Computed values

V$_2$GaN MAX phase, temperature: 300
functional: GGA-PBEsol
relative contribution of four-phonon processes to the scattering of heat-carrying modes at room temperature, from the Boltzmann transport equation with the PBEsol functional: 7.0 %
thermal-conductivity-weighted median phonon mean free path Λ$_{50}$ at room temperature (Boltzmann transport, PBEsol): 24.1 nm